Computed values

Crystal	Case	Functional	Substitutional energy [eV]
beta2-ThNa₂F₆	chlorine-on-fluorine substitution (ClF) (3-fold site), 1 in 18	DFT (r2SCAN)	2.30